Computed values

La$_3$As$_2$Sb (P-3m1) by HSEsol => calculated band gap 0.00 eV
Sn$_2$RbCsO$_3$ (R-3m), at 4.5 GPa by GW (G0W0 from HSE06) => calculated band gap 1.89 eV
CdGe$_2$As$_2$ (R-3m) by HSE06 => calculated band gap 0.00 eV
GeC (P-6m2), -2% biaxial strain in the (0001) plane by r²SCAN => calculated band gap 0.62 eV
ZnAu$_4$Ge$_2$ (P4/mmm) by HSE03+SOC => calculated band gap 0.00 eV
ZnAgAuPt (P4mm) by HSE03+SOC => calculated band gap 0.00 eV
Cd$_2$P$_2$O$_7$ (C2/m) by HSE06 => calculated band gap 4.89 eV
L12 CrNi3 (Pm-3m) by HSEsol => calculated band gap 0.00 eV